v2-sregTM run on VPt8, (110) film, about 12 Å thick finished: computed band gap = 0.0 eV
LDA run on 2H-niobium disulfide, substitutional Ce on the Nb site, x_Ce = 25% finished: density of states within about 0.4 eV of the Fermi level = 0.681 states/eV per atom